DFT results

compound, case, functional, remark, result
"freestanding ZrO₂ membrane with (1̄01) faces and 8 cation layers, derived from the monoclinic P21/c polymorph", "uncapped, biaxial strain: +1.5%", r2SCAN+rVV10, not checked against measurements, mean bond length of surface oxygen with 2 cation neighbours 2.01 angstrom; mean QTAIM charge of surface O with 2 nearest-neighbour cations -1.30 e; mean bond length of surface oxygen with 3 cation neighbours 2.12 angstrom; mean QTAIM charge of surface O with 3 nearest-neighbour cations -1.31 e
"freestanding (101)-oriented Hf₀.₅Zr₀.₅O₂ thin film 8 cation layers thick, cut from the ferroelectric orthorhombic Pca2_1 phase", "polarization along c, alternating Hf and Zr planes, 1 O replaced by NH per 37 Å² cell on each surface", r2SCAN+rVV10, not checked against measurements, mean M–(μ_2-O) bond distance on the face with negative bound charge 1.97 angstrom; ⟨q_Bader⟩ of O bound to 2 cations at the P− face -1.25 e; mean M–(μ_3-O) bond distance on the face with negative bound charge 2.14 angstrom; ⟨q_Bader⟩ of O bound to 3 cations at the P− face -1.32 e; ⟨d(M–OH)⟩ for μ_2-OH on the P− face 2.23 angstrom; average Bader charge of OH coordinated to 2 cations on the negatively polarized surface -0.71 e
free-standing rutile (P42/mnm) SnO₂(001) slab with 8 cation layers, bare surfaces, r2SCAN+rVV10, not checked against measurements, mean bond length of surface oxygen with 2 cation neighbours 2.04 angstrom; mean QTAIM charge of surface O with 2 nearest-neighbour cations -1.17 e
free-standing rutile (P42/mnm) GeO₂(110) slab with 6 cation layers, bare surfaces, r2SCAN+rVV10, not checked against measurements, mean bond length of surface oxygen with 2 cation neighbours 1.79 angstrom; mean QTAIM charge of surface O with 2 nearest-neighbour cations -1.21 e; mean bond length of surface oxygen with 3 cation neighbours 1.91 angstrom; mean QTAIM charge of surface O with 3 nearest-neighbour cations -1.26 e